{"compound": "the gas-phase abstraction Rh(EtCp)(CO)2 + F → Rh(cyclo[C(CH2CH2)CHCHCHCH])(CO)2 + HF", "method": "ωB97X-D3(BJ)", "reaction entropy ΔSr (298 K, 1 bar) [J/(mol K)]": 24.8, "zero-point energy correction to the reaction enthalpy [kJ mol⁻¹]": -15.6}
{"compound": "homogeneous gas reaction in which RhF6 and AlI3 swap ligands to yield RhF5I and AlFI2", "method": "ωB97X-D3(BJ)", "remark": "spin-contaminated; a ground state's spin is unsure", "reaction entropy ΔSr (298 K, 1 bar) [J/(mol K)]": 32.0, "zero-point energy correction to the reaction enthalpy [kJ mol⁻¹]": -2.8}
{"compound": "the gas-phase protolysis SiF(OCH3)3 + CH3OH → Si(OCH3)4 + HF", "method": "ωB97X-D3(BJ)", "reaction entropy ΔSr (298 K, 1 bar) [J/(mol K)]": -25.9, "zero-point energy correction to the reaction enthalpy [kJ mol⁻¹]": -5.6}
{"compound": "homogeneous gas reaction in which Ir(CH2CHCH2)(CO)3 and Al(CH3)3 swap ligands to yield Ir(CH3)(CO)3 and Al(CH2CHCH2)(CH3)2", "method": "ωB97X-D3(BJ)", "reaction entropy ΔSr (298 K, 1 bar) [J/(mol K)]": 21.8}
{"compound": "gas-phase ligand exchange Ni(CH2CHCH2)Cp + SiF4 → NiCpF + SiF3CH2CHCH2", "method": "ωB97X-D3(BJ)", "reaction entropy ΔSr (298 K, 1 bar) [J/(mol K)]": 56.0, "zero-point energy correction to the reaction enthalpy [kJ mol⁻¹]": -4.6}
{"compound": "vapor-phase conversion of IrCl3 to Ir((CH3)3CNH)Cl2 by protonolysis with (CH3)3CNH2 (byproduct HCl)", "method": "ωB97X-D3(BJ)", "reaction entropy ΔSr (298 K, 1 bar) [J/(mol K)]": -39.7, "zero-point energy correction to the reaction enthalpy [kJ mol⁻¹]": -10.3}
{"compound": "the gas-phase abstraction WBr5 + SiCl3 → WBr4 + SiBrCl3", "method": "ωB97X-D3(BJ)", "reaction entropy ΔSr (298 K, 1 bar) [J/(mol K)]": -14.4, "zero-point energy correction to the reaction enthalpy [kJ mol⁻¹]": 1.6}
{"compound": "homogeneous gas reaction in which Hf(CH3O)4 and SiH2Cl2 swap ligands to yield Hf(CH3O)3Cl and SiH2ClOCH3", "method": "ωB97X-D3(BJ)", "reaction entropy ΔSr (298 K, 1 bar) [J/(mol K)]": 10.3, "zero-point energy correction to the reaction enthalpy [kJ mol⁻¹]": 4.1}
{"compound": "gas-phase reaction InH2Cl + H2 → InH3 + HCl", "method": "ωB97X-D3(BJ)", "reaction entropy ΔSr (298 K, 1 bar) [J/(mol K)]": 9.3, "zero-point energy correction to the reaction enthalpy [kJ mol⁻¹]": 1.6}
{"compound": "gas-phase reaction Mo(NH2)F5 + NH3 → Mo(NH2)2F4 + HF", "method": "ωB97X-D3(BJ)", "reaction entropy ΔSr (298 K, 1 bar) [J/(mol K)]": -13.1, "zero-point energy correction to the reaction enthalpy [kJ mol⁻¹]": -1.4}
{"compound": "vapor-phase protonolysis of Al(CH3CH(CH3)O)(CH3)2 with HBr, yielding Al(CH3CH(CH3)O)(CH3)Br + CH4", "method": "ωB97X-D3(BJ)", "reaction entropy ΔSr (298 K, 1 bar) [J/(mol K)]": -21.5, "zero-point energy correction to the reaction enthalpy [kJ mol⁻¹]": 12.6}
{"compound": "gas-phase abstraction Rh(EtCp)(CO)2 + Cl → Rh(cyclo[C(CHCH3)CHCHCHCH])(CO)2 + HCl", "method": "ωB97X-D3(BJ)", "reaction entropy ΔSr (298 K, 1 bar) [J/(mol K)]": 31.7, "zero-point energy correction to the reaction enthalpy [kJ mol⁻¹]": -20.0}
{"compound": "the gas-phase protolysis AlH2(CH3) + H2 → AlH3 + CH4", "method": "ωB97X-D3(BJ)", "reaction entropy ΔSr (298 K, 1 bar) [J/(mol K)]": -7.2, "zero-point energy correction to the reaction enthalpy [kJ mol⁻¹]": 13.7}
{"compound": "the gas-phase protolysis Sc(Me-amd)3 + H2O2 → Sc(Me-amd)2(OOH) + HMe-amd", "system": "HMe-amd: N,N'-dimethylacetamidine, Me-amd: N,N'-dimethylacetamidinate", "method": "ωB97X-D3(BJ)", "reaction entropy ΔSr (298 K, 1 bar) [J/(mol K)]": 31.9, "zero-point energy correction to the reaction enthalpy [kJ mol⁻¹]": 4.9}
{"compound": "gas-phase reaction Hf(NH2)3F + NH3 → Hf(NH2)4 + HF", "method": "ωB97X-D3(BJ)", "reaction entropy ΔSr (298 K, 1 bar) [J/(mol K)]": -0.2, "zero-point energy correction to the reaction enthalpy [kJ mol⁻¹]": -7.7}
{"compound": "gas-phase protolysis Pt(CH3)3Cp + CH3OH → Pt(CH3O)(CH3)2Cp + CH4", "method": "ωB97X-D3(BJ)", "reaction entropy ΔSr (298 K, 1 bar) [J/(mol K)]": -37.3}
{"compound": "insertion channel of the gas-phase SiHCl + MoCl4 reaction leading to Mo(SiHCl2)Cl3", "method": "ωB97X-D3(BJ)", "reaction entropy ΔSr (298 K, 1 bar) [J/(mol K)]": -158.9, "zero-point energy correction to the reaction enthalpy [kJ mol⁻¹]": 11.1}
{"compound": "the gas-phase ligand exchange Ir(Me-amd)(CO)2 + Al(CH3)3 → Ir(CH3)(CO)2 + Al(Me-amd)(CH3)2", "system": "Me-amd: N,N'-dimethylacetamidinate", "method": "ωB97X-D3(BJ)", "reaction entropy ΔSr (298 K, 1 bar) [J/(mol K)]": 4.7, "zero-point energy correction to the reaction enthalpy [kJ mol⁻¹]": 0.3}
{"compound": "homogeneous gas reaction in which RhF6 and Ga(CH3)3 swap ligands to yield Rh(CH3)F5 and Ga(CH3)2F", "method": "ωB97X-D3(BJ)", "remark": "a species has a lower, rearranged form; a species is a high-lying quartet, not what would really form", "reaction entropy ΔSr (298 K, 1 bar) [J/(mol K)]": 42.2, "zero-point energy correction to the reaction enthalpy [kJ mol⁻¹]": 0.1}
{"compound": "insertion channel of the gas-phase SiCl2 + RuCl2(CO)3 reaction leading to Ru(SiCl3)Cl(CO)3", "method": "ωB97X-D3(BJ)", "reaction entropy ΔSr (298 K, 1 bar) [J/(mol K)]": -184.9, "zero-point energy correction to the reaction enthalpy [kJ mol⁻¹]": 6.3}
{"compound": "homogeneous gas reaction in which VOCl3 and Al(C2H5)3 swap ligands to yield VO(C2H5)Cl2 and Al(C2H5)2Cl", "method": "ωB97X-D3(BJ)", "reaction entropy ΔSr (298 K, 1 bar) [J/(mol K)]": 15.7, "zero-point energy correction to the reaction enthalpy [kJ mol⁻¹]": 1.5}
{"compound": "gas-phase reaction Si(CH3)3(OCH3) + CH3OH → Si(CH3)2(OCH3)2 + CH4", "method": "ωB97X-D3(BJ)", "reaction entropy ΔSr (298 K, 1 bar) [J/(mol K)]": -26.0, "zero-point energy correction to the reaction enthalpy [kJ mol⁻¹]": -1.2}
{"compound": "reaction WOF4 + CH3CH(CH3)OH → WO(CH3CH(CH3)O)F3 + HF in the gas phase", "method": "ωB97X-D3(BJ)", "reaction entropy ΔSr (298 K, 1 bar) [J/(mol K)]": -26.3, "zero-point energy correction to the reaction enthalpy [kJ mol⁻¹]": -6.2}
{"compound": "the gas-phase oxidative addition Rh(hfac)(CO) + SiH2Cl2 → Rh(SiH2Cl)(hfac)Cl(CO)", "system": "hfac: hexafluoroacetylacetonate", "method": "ωB97X-D3(BJ)", "reaction entropy ΔSr (298 K, 1 bar) [J/(mol K)]": -181.5, "zero-point energy correction to the reaction enthalpy [kJ mol⁻¹]": 5.0}